Calculated properties

uncovered (111) face of aluminum, C atom (bonded to H and 2 O, and to Al of the surface) of intact adsorbed HCOOH, adsorbate coverage of 0.91 per nm² by r²SCAN ΔSCF on r²SCAN+rVV10 geometries (remark: not checked against measurements) → work-function-corrected C 1s binding-energy shift (φ of the adsorbate-free surface added) relative to C coordinated by H and 2 O in the free HCOOH molecule -5.22 eV, initial-state part of the C 1s shift (relative to C bonded to H and 2 O in gaseous HCOOH, after adding the adsorbate-free surface's work function) -1.10 eV, final-state (screening) part of the C 1s shift (relative to C bonded to H and 2 O in gaseous HCOOH, after adding the adsorbate-free surface's work function) -4.12 eV
bare β-Si3N4(0001), C atom (in C4H10AlO; bonded to 3 H and C; one of 2 alike) of the adsorbed product of the step AlMe2(OiPr) → AlMe(OiPr)* + Me*, coverage 0.67 per nm² by PBEsol ΔSCF on r²SCAN+rVV10 geometries (remark: not checked against measurements; the surface is metastable, as it has a lower form; the product may have lower forms) → C 1s core-level shift with respect to C bound to 3 H and one C in gas-phase dimethylaluminum isopropoxide (DMAI) 0.30 eV